At the r²SCAN level, the (112) surface of TiW₂Re [Immm] (remark: on (112), C next to Re and W, O to Ti and W) shows a final-state energy for CO dissociation onto adjacent sites (r2SCAN) of -3.70 eV.